Computed values

1. clean Si(100)-p(2×2) (buckled dimers) + 13.5 F/nm², one impact of a neutral 5 eV F atom, incident along the normal, aimed at a point 0.1 Å from the highest Si atom, on a line that passes 1.30 Å from F 0.8 Å above the top and 1.50 Å from F 0.6 Å above the top, slab at 0 K: PBEsol on r2SCAN geometries (remark: not checked against measurements; one trajectory, not a mean) ΔE_final of the relaxed F-holding slab and everything that left it, at rest, relative to the untouched slab plus free F -3.96 eV